Task: estimate the ωB97M-V//ωB97X-D3(BJ) result for the gas-phase ion-pair formation e⁻ + BCl(AsH3) → B(AsH3)⁺ + Cl⁻ + e⁻ (remark: not checked against measurements; the neutral has a lower form).
Answer: thermochemical threshold energy at 0 K 8.22 eV

Q: What does HSE06 give for substitutional molybdenum on the silicon site in 4H-SiC (ground-state configuration in each charge state) (remark: not checked against measurements)?
A: The transition level above the valence band top at a hydrostatic volume change of -1.5% (+1/0) is 1.222 eV, the transition level above the valence band top at a hydrostatic volume change of +1.5% (+1/0) is 1.154 eV, the transition level above the valence band top at -2% biaxial strain in the (001) plane (+1/0) is 1.191 eV, the transition level above the valence band top at +2% biaxial strain in the (001) plane (+1/0) is 1.024 eV, the transition level above the valence band top at -1% strain under uniaxial stress along [100] in the most favourable orientation (+1/0) is 1.151 eV and the transition level above the valence band top at +1% strain under uniaxial stress along [100] in the most favourable orientation (+1/0) is 1.145 eV.

Task: estimate the transition-state theory on rev-vdW-DF2//r²SCAN+rVV10 result for SiH2I2 adsorbed on 2×1-reconstructed Si(100) with both atoms of each dimer terminated by one H apiece (cell footprint 1.18 nm², gas pressure set to 10 Pa) (remark: not checked against measurements).
Answer: log10 of the equilibrium fractional coverage by the intact molecule, ignoring reactions (250 °C) -10.2

Task: estimate the r²SCAN + T-matrix and Boltzmann transport result for the hydrogen interstitial in cubic BAs (defect charge -1, concentration 1e20 cm⁻³, carrier-phonon scattering not included) (remark: this method missed its lab check on dopants that give free carriers).
Answer: reduction of the lattice thermal conductivity at 300 K 86 % and added thermal resistivity at 300 K 4.4 m K/kW